DFT results

- WSnS2Se2 [P-3m1]: r²SCAN+rVV10 average volume per atom 21.9 Å³/atom
- Ta-Ru-Fe-Al compound TaRuFeAl [#216]: DFT-r2SCAN average volume per atom 13.7 Å³/atom
- TaNb2WCo8 [P3m1]: PBEsol+DMFT largest lasting magnetic moment of any d shell in the paramagnetic regime 0.313 μ_B, maximum instantaneous local moment of a d shell 1.750 μ_B, mass enhancement m*/m 1.386
- indium gallium gold phosphide (InGa₂AuP₄) [#111]: HLE17 density of states within about 0.2 eV of the Fermi energy 0.464 states/eV per atom
- Al₃B₂As₄Sb [#8]: BEEF-vdW (remark: doubtful: it includes the strain energy of another functional's geometry) heat of formation -0.09 eV per atom
- ordered NbS₀.₅Se₀.₅Te [#156]: N12-SX calculated energy band gap 0.00 eV
- zincblende beryllium telluride, +0.8% isotropic strain within the (111) plane: B3PW91 calculated energy band gap 3.08 eV [experiment: unstrained BeTe (zinc blende, F-43m): band gap 2.8 eV (300 K, indirect, optical reflection)]
- In-Sn compound In₃Sn₄ [#12]: DFT-HSE06 calculated energy band gap 0.00 eV
- Cu-Ni-Sn compound CuNiSn [#189], lattice fixed to that of PdNiSn: DFT-HSE06 calculated energy band gap 0.00 eV
- Ni-In-Bi compound Ni₃In₂Bi [#194]: DFT-r2SCAN theoretical density 9.529 g/cm³, average nearest-neighbor distance ⟨dNN⟩ 2.663 Å, lattice constant a 5.319 Å, c lattice constant 8.745 Å
- phosphorus trifluoride [#40], at a pressure of 4 GPa: HSE06+D3 (remark: doubtful) hole effective mass (harmonic mean over directions) 5.654 m0
- Zn₅HgS₅Se [#156], -0.8% [0001] uniaxial strain: DFT-HSE06 lattice constant a 3.924 Å, c lattice constant 19.22 Å, theoretical density 4.969 g/cm³, average nearest-neighbor distance ⟨dNN⟩ 2.370 Å, min. Se–1NN distance 2.433 Å, maximum first-shell Se–neighbour separation r_max 2.460 Å
- Sr-Ir-Ni compound SrIrNi [#74]: SevenNet-0 (machine-learned potential) bulk elastic modulus 96 GPa
- Mn7Ru [Im-3m]: DFT-HSE06 (remark: doubtful) heat of formation 0.23 eV per atom
- lanthanum cerium iridium selenide (LaCe₅IrSe₂) [#38]: DFT-PBEsol calculated energy band gap 0.00 eV
- CuAsSe [Pbcn]: PET-OMat-S (machine-learned potential) heat of formation -0.12 eV per atom
- strontium uranium copper sulfide (Sr₂UCu₂S₅) [#12]: DFT-PBEsol lattice constant a 12.89 Å, cell length b 3.902 Å, c lattice constant 9.166 Å, theoretical density 5.636 g/cm³, average nearest-neighbor distance ⟨dNN⟩ 2.454 Å, angle between the a and c axes of the conventional cell 116.4 deg
- CsGeO6Cl [P312], +1.6% uniaxial strain along [11-20]: optB88-vdW (remark: doubtful) hole effective mass (harmonic mean over directions) 5.834 m0
- Ir7Mn2 [P-31m]: DFT-HSE06 (remark: not the ground state) density of states within about 0.2 eV of the Fermi energy 0.501 states/eV per atom, spin polarization near EF 44.73 %, highest spin moment of any atom 4.159 μ_B
- Re3Cr2 [P4/mmm]: mBEEF heat of formation 0.15 eV per atom
- Ti-Rh-Cu compound TiRhCu₂ [#139]: DFT-HSE06 density of states within about 0.2 eV of the Fermi energy 0.297 states/eV per atom, average Fermi velocity 5.538 10⁵ m/s
- Ti-Ir-Cu-In compound TiIrCuIn [#216], +1.6% isotropic strain within the (111) plane: MACE-MPA-0 (machine-learned potential) average volume per atom 16.1 Å³/atom
- C₁₀H₂Cl₂O₂S₂ [#14], at a pressure of 2 GPa: rVV10 (remark: without LO-TO splitting) ω_max(Γ) 3188 1/cm
- manganese cobalt silicide (MnCoSi) [#189]: DFT-PBEsol heat of formation -0.46 eV per atom
- ordered ZnSe₀.₅S₀.₅ [#26]: DFT-r2SCAN average volume per atom 21.1 Å³/atom
- Co-Ag-Cu compound CoAg₄Cu₃ [#156]: MACE-MPA-0 (machine-learned potential) Voigt–Reuss–Hill shear modulus 35.20 GPa, E_VRH 95.06 GPa, C11 168.8 GPa, C12 101.3 GPa, C13 62.15 GPa, C33 167.5 GPa
- Rb-Au-Bi compound Rb₂AuBi [#63]: WC (remark: doubtful) hole effective mass (harmonic mean over directions) 1.813 m0
- NbAl2Co [I4/mmm], no spin: rMS-RPBEl (remark: doubtful: it includes the strain energy of another functional's geometry) relative energy (reference: run with ferromagnetic initial moments) 96.65 meV per Co atom
- CaSn2Bi2 [P63/mmc]: MACE-MPA-0 (machine-learned potential) (remark: without LO-TO splitting) ω_max(Γ) 142 1/cm
- Ga2Al4P5As [Cm], +1% biaxial strain in the (001) plane: HSE06@PBE calculated min. direct gap 2.383 eV
- Co-Cu-Al compound Co₃CuAl₆ [#156]: DFT-r2SCAN density of states within about 0.2 eV of the Fermi energy 0.618 states/eV per atom
- 4H-Ge [P63/mmc], +1.5% shear strain between [11-20] and [1-100]: AM05 extinction coefficient at 589 nm 1.852, index of refraction at 193 nm 0.831, extinction coefficient at 193 nm 2.597 [experiment: unstrained Ge (Fd-3m): refractive index 4.01 (at 7000 nm)]